Computed values

CuAgO [No. 139], no spin / HSE / calculated E_gap: 1.5 eV
Ca3Li4Si2N6 [No. 12] / HSE / calculated E_gap: 3.8 eV